Crystal, Space group, Case, Method, Result
D019 Co3Mo, -, "Ge substitutional on Co (Ge(Co)), substituted fraction x = 1/18", DFT-PBEsol, DOS within ~0.4 eV of EF 0.981 states/eV per atom; total spin magnetic moment of the cell 0.000 Bohr magnetons; largest local magnetic moment (spin contribution) 0.000 Bohr magnetons
SrPd3Si, C2/m, -, rev-vdW-DF2, DOS within ~0.4 eV of EF 0.404 states/eV per atom
Pt2Si, "I4/mmm, #139", -, DFT (LDA), DOS within ~0.4 eV of EF 0.276 states/eV per atom
InAl5P4Sb2, P3m1, "Te substituting for Sb (next to 1 Al and 3 In), 1 in 6", MS-B86bl, DOS within ~0.4 eV of EF 0.171 states/eV per atom
NiRhSi2, "P4mm, #99", "Pt substitutional on Ni (Pt(Ni)), substituted fraction x = 1/8", HSE03, DOS within ~0.4 eV of EF 0.266 states/eV per atom
SrHfCu4Al2, P-6m2, "neutral Sr vacancy, 32-atom cell", DFT-HSE06, DOS within ~0.4 eV of EF 0.349 states/eV per atom
AgLa3Mg2, "P4/mmm, #123", "Cu substitutional on Ag (Cu(Ag)), substituted fraction x = 1/4", v2-sregTM, DOS within ~0.4 eV of EF 1.071 states/eV per atom
GaIn2As2Sb, "P-3m1, #164", "Si substitutional on Ga (Si(Ga)), substituted fraction x = 1/4", DFT-r2SCAN, DOS within ~0.4 eV of EF 0.427 states/eV per atom
Sc6Te3SeS2, "C2/m, #12", "Cl substitutional on S (Cl(S)), x_Cl = 25%", vdW-DF3-opt2, DOS within ~0.4 eV of EF 0.499 states/eV per atom
ZrCo2Si2, "I4/mmm, #139", "In substitutional on Co (In(Co)), x_In = 25%", DFT (LDA), DOS within ~0.4 eV of EF 0.541 states/eV per atom
Pb4SnSe5S, "C2/m, #12", -, DFT-r2SCAN, DOS within ~0.4 eV of EF 0.306 states/eV per atom
Pd14TiMg, "P4/mmm, #123", "neutral vacancy on the Pd sublattice (V(Pd)) (site 1 of 5), calculated in a cell of 32 atoms", LAK, DOS within ~0.4 eV of EF 0.962 states/eV per atom
WIrO5, "Amm2, #38", "N substitutional on O (N(O)) (next to 2 W), x_N = 10%", v2-sregTM, DOS within ~0.4 eV of EF 0.205 states/eV per atom
GaMg2Ca3, "C2/m, #12", "Al substitutional on Ga (Al(Ga)), substituted fraction x = 1/6", DFT-r2SCAN, DOS within ~0.4 eV of EF 0.656 states/eV per atom
SrAg2GaSn, Imm2, -, DFT-HSE06, DOS within ~0.4 eV of EF 0.366 states/eV per atom
Ni2AuCu, P4mm, -, DFT-PBEsol, DOS within ~0.4 eV of EF 1.078 states/eV per atom; spin polarisation of the electronic states near the Fermi level -46.60 %; largest local magnetic moment (spin contribution) 0.496 Bohr magnetons